Q: What does r²SCAN give for TiWN2 (titanium tungsten nitride) [P4/mmm]?
A: The spectral width of the hyperbolic region is 0.00 eV, the chroma C* is 7, the CIE L* is 95, the CIE a* is -1, the color coordinate b* is 6 and the lowest principal plasma energy is 8.32 eV.

Task: estimate the r²SCAN result for K2MgSb (potassium magnesium antimonide) [Cmcm].
Answer: spectral width of the hyperbolic region 0.00 eV, chroma C* 3, CIE L* 65, CIE a* -3, color coordinate b* -2 and lowest principal plasma energy 1.42 eV

Task: estimate the r²SCAN result for Ba3SrSi4 [Pmm2].
Answer: spectral width of the hyperbolic region 0.00 eV, chroma C* 6, CIE L* 68, CIE a* 5, color coordinate b* -3 and lowest principal plasma energy 0.82 eV

Task: estimate the r²SCAN result for Rh13Al2 [P-1].
Answer: spectral width of the hyperbolic region 0.00 eV, chroma C* 3, CIE L* 90, CIE a* 1, color coordinate b* 3 and lowest principal plasma energy 2.71 eV

Q: What does r²SCAN give for Al20Si4P15 [Pmma]?
A: The spectral width of the hyperbolic region is 0.31 eV, the chroma C* is 4, the CIE L* is 62, the CIE a* is -1, the color coordinate b* is 4 and the lowest principal plasma energy is 0.01 eV.

Q: What does r²SCAN give for intermetallic AuCdIn [R-3m]?
A: The spectral width of the hyperbolic region is 0.00 eV, the chroma C* is 10, the CIE L* is 85, the CIE a* is 7, the color coordinate b* is -7 and the lowest principal plasma energy is 7.41 eV.

Task: estimate the r²SCAN result for intermetallic Li4ZrGa6Al9 [R-3m].
Answer: spectral width of the hyperbolic region 0.00 eV, chroma C* 1, CIE L* 89, CIE a* 1, color coordinate b* 0.0 and lowest principal plasma energy 4.98 eV

Q: What does r²SCAN give for Ca2C3 (calcium carbide) [I-43d]?
A: The spectral width of the hyperbolic region is 0.00 eV, the chroma C* is 82, the CIE L* is 71, the CIE a* is 16, the color coordinate b* is 80 and the flat-surface absorptance averaged over the solar spectrum is 57 %.

Q: What does r2SCAN+rVV10 give for B2 ScCu [Pm-3m]?
A: The spectral width of the hyperbolic region is 0.00 eV, the chroma C* is 16, the CIE L* is 68, the CIE a* is 6, the color coordinate b* is 15 and the lowest principal plasma energy is 5.60 eV.

Q: What does r²SCAN give for intermetallic TaVTc2 [Fm-3m]?
A: The spectral width of the hyperbolic region is 0.00 eV, the chroma C* is 3, the CIE L* is 80, the CIE a* is 2, the color coordinate b* is -2 and the lowest principal plasma energy is 4.28 eV.

Task: estimate the r²SCAN result for intermetallic Cu5Zn2Al5 [R-3m].
Answer: spectral width of the hyperbolic region 0.00 eV, chroma C* 3, CIE L* 81, CIE a* -3, color coordinate b* 0.0 and lowest principal plasma energy 6.38 eV

Q: What does r²SCAN give for KSr3Ta4O12 [P-6m2]?
A: The spectral width of the hyperbolic region is 0.00 eV, the chroma C* is 5, the CIE L* is 43, the CIE a* is 5, the color coordinate b* is -1 and the flat-surface absorptance averaged over the solar spectrum is 81 %.

Q: What does r2SCAN+D4 give for hexagonal Sb2Te [P-3m1]?
A: The spectral width of the hyperbolic region is 0.00 eV, the chroma C* is 4, the CIE L* is 87, the CIE a* is 1, the color coordinate b* is -4 and the flat-surface absorptance averaged over the solar spectrum is 33 %.

Q: What does r²SCAN give for intermetallic TaZn2Ga [P4/mmm]?
A: The spectral width of the hyperbolic region is 0.00 eV, the chroma C* is 5, the CIE L* is 74, the CIE a* is -3, the color coordinate b* is -4 and the lowest principal plasma energy is 5.17 eV.

Q: What does r²SCAN give for Sn3TaSe2 (tin tantalum selenide) [P63/mmc]?
A: The spectral width of the hyperbolic region is 0.19 eV, the chroma C* is 10, the CIE L* is 88, the CIE a* is -1, the color coordinate b* is 10 and the lowest principal plasma energy is 3.07 eV.

Task: estimate the r2SCAN+rVV10 result for Tl3HfS2 (thallium hafnium sulfide) [R3m].
Answer: spectral width of the hyperbolic region 0.19 eV, chroma C* 17, CIE L* 81, CIE a* 2, color coordinate b* 17 and lowest principal plasma energy 1.79 eV